DFT results

monoclinic HfO<sub>2</sub>(-111), bare, reaction Si2Cl6 → SiCl3* + SiCl3* (dissociative adsorption; SiCl3 = trichlorosilyl), calculated in a cell of 1.31 square nanometers; r²SCAN+rVV10; highest occupied level of the slab relative to the vacuum level before the reaction -6.86 eV; pre-reaction slab LUMO (vs. vacuum) -2.34 eV; vacuum-aligned highest occupied eigenvalue of the slab in the final state without any gas-phase product -2.99 eV; E<sub>LUMO</sub> − E<sub>vac</sub> of the slab after reaction, with any gaseous byproduct removed -2.41 eV
amorphous Ga-Zn oxide (Ga:Zn = 2:1), O atom (neighbours Ga at 1.85 Å (which has 2 O), Zn at 1.96 Å (4 O), Zn at 2.02 Å (4 O); 3.02 Å from the defect) at an O vacancy holding one H (charge 0; as H on metal; the missing O was bonded to 2 Ga and 1 Zn; nearest metals Zn at 1.7 Å, Ga at 2.1 Å, Ga at 2.5 Å, Ga at 3.0 Å and Ga at 3.2 Å); LAK on r²SCAN geometries (remark: not checked against measurements; a learned potential made the glass; it may ionize in a larger cell; this form is never the stable one in HSE06); Fermi contact coupling A<sub>iso</sub> of ¹⁷O -83.0 MHz; smallest-magnitude principal component of the oxygen-17 hyperfine interaction -68.0 MHz; principal value of A(¹⁷O) with the second-largest magnitude -68.0 MHz; ¹⁷O HFC tensor principal value of greatest magnitude -114 MHz
the transition state of the gas-phase protolysis Rh(EtCp)(chd) + HCl → Rh(chd)Cl + EtCpH, singlet path; EtCpH: 1-ethylcyclopentadiene, chd: 1,3-cyclohexadiene; ωB97X-D3(BJ); magnitude of the imaginary vibrational frequency 222 cm^-1; sum of Hirshfeld atomic charges Σq over the fragment from reactant 1 0.49 e
amorphous InGaZnO4 of low density (5.24 g/cm³), O atom (bonded to 1 In, 2 Ga and 1 Zn; 3.77 Å from the defect) at interstitial H (charge -1; as a hydroxyl; nearest metals Zn at 2.6 Å, In at 2.7 Å, Ga at 3.4 Å, Ga at 3.5 Å and Zn at 3.6 Å); r²SCAN (remark: such values missed their lab check; a learned potential made the glass; metals trap two of the electrons, and in HSE06 such forms are almost never as stable as charge +1; includes a lasting rearrangement of the glass); ¹⁷O NMR quadrupolar coupling parameter C_Q -3.42 MHz; η<sub>Q</sub> 0.33
cyclo[CH<sub>2</sub>CH<sub>2</sub>CH<sub>2</sub>CH<sub>2</sub>CH]* on Si-terminated Mo<sub>5</sub>Si<sub>3</sub>(110); rev-vdW-DF2; closest C(ads)–Si(surf) contact 1.93 Å; d<sub>max</sub>(C-C) within the adsorbate 1.56 Å
shorted MIM structure with cobalt-terminated CoAl(001) plates and a (001)-oriented P4mm PbZr<sub>0.5</sub>Ti<sub>0.5</sub>O<sub>3</sub> insulator, 16 cation planes thick, ending in (Zr,Ti)O2 below and PbO above, ordered alloy, CsCl-type CoAl strained to fit the film, abrupt single-domain model; PBEsol on r²SCAN+rVV10 geometries (remark: not checked against measurements; an energy is sensitive to spin); energy per unit area for upward polarization relative to downward 0.12 J/m²
amorphous In-Ga mixed oxide with a molar In-to-Ga ratio of 2:1, O atom (bonded to 3 In and 1 Ga; to 2 In and 1 Ga without the defect; 2.53 Å from the defect) at interstitial H (charge -1; as H on metal; nearest metals Ga at 1.7 Å, In at 1.9 Å, In at 2.9 Å, In at 3.2 Å and Ga at 3.6 Å); HSE06 on r²SCAN geometries (remark: such values missed their lab check; a learned potential made the glass; usually not the lowest form at this charge); ¹⁷O NMR quadrupolar coupling parameter C_Q 3.57 MHz
m-ZrO<sub>2</sub>, yttrium–vacancy defect pair (Y<sub>Zr</sub>–V<sub>O</sub>), charge 0, spin 1/2, on the O site with 3 Zr at a mean 2.09 Å, about C1 symmetry, nucleus: Y with 6 O at 2.16 to 2.29 Å, part of the defect, 4.08 Å from the atom with the most spin; DD-PBE0 on HSE06 geometries (remark: hardly checked against measurements for such a metal; the isotropic part lacks core polarization); ⁸⁹Y isotropic hyperfine coupling constant -38.0 MHz; Y-89 axial HFCC b (A∥ = a<sub>iso</sub> + 2b) -3.98 MHz